Simulation summary

ZnIn2Te2S2 (P1, triclinic) / r2SCAN+rVV10 / bulk modulus 37 GPa